r2SCAN meta-GGA predicts that the (11-20) surface of Pb2SnGeTe4 in R3m has a surface energy of 0.3 J/m2.

r2SCAN meta-GGA predicts that MgPtSn in P-62m has a magnetic moment of 0.0 μB/atom.

Boltzmann equation in r2SCAN+rVV10 gives Mg3VS4 in P63/mmc a share of the lattice thermal conductivity that is tunnelling between modes at 300 K by the Boltzmann equation in r2SCAN of 8.00 % and a mean width of the phonons, as a share of their frequency, at 300 K by the Boltzmann equation in r2SCAN of 1.20 %.

HSE06+D3 gives AgAuInAlTe4 in I-4 a calculated least direct gap of 1.22 eV, a density of 6.54 g/cm³ and an energy above competing phases of 21 meV/atom.